YSc$_4$AlN$_6$ (space group C2/m, No. 12), (100) face, 14.2 Å film / r2SCAN meta-GGA / conduction band minimum below the vacuum level 2.84 eV
lunar caustic (space group P2$_1$2$_1$2, No. 18), (001) face, 20.4 Å film / HSEsol / conduction band minimum below the vacuum level 3.88 eV
ZrPS (space group P4/nmm, No. 129), (100) face, 7.1 Å film / HSE06 hybrid DFT (remark: doubtful: this k-mesh is coarse for a metal) / conduction band minimum below the vacuum level 4.43 eV
PbGeTeO$_6$ (space group P312, No. 149), (11$\bar{2}$0) face, 7.7 Å film / DFT-LDA / conduction band minimum below the vacuum level 4.80 eV
ordered Sn$_{0.5}$Ge$_{0.5}$O$_2$ (space group I4$_1$md, No. 109), (110) face, 9.2 Å film / rev-vdW-DF2 / conduction band minimum below the vacuum level 6.34 eV
BiSF, O-for-S substitution (O$_{\mathrm{S}}$) in a sheet, 25% O / DFT (PBEsol) (remark: doubtful) / conduction band minimum below the vacuum level 5.27 eV
GaAl2PSb2 (space group Imm2), (100) surface, 6.3 Å film / r2SCAN meta-GGA / conduction band minimum below the vacuum level 4.85 eV
Hf$_2$TiSnS$_8$ (space group C2/m, No. 12), atomically thin sheet, 1 layer / r2SCAN+D3(BJ) / conduction band minimum below the vacuum level 5.77 eV
In$_3$P$_2$As (space group P6$_3$mc, No. 186), (10$\bar{1}$0) face, 3.6 Å film / DFT (PBEsol) / conduction band minimum below the vacuum level 3.60 eV
SrTcO$_3$ (space group C2/m, No. 12), (100) face, 12.2 Å film / HISS / conduction band minimum below the vacuum level 2.53 eV
Sb2OSSe (space group C2/m), sheet, 2 layers / DFT-LDA / conduction band minimum below the vacuum level 3.84 eV
LaHBr$_2$ (space group P6$_3$/mmc, No. 194), atomically thin sheet, 3 layers / r2SCAN+rVV10 / conduction band minimum below the vacuum level 3.11 eV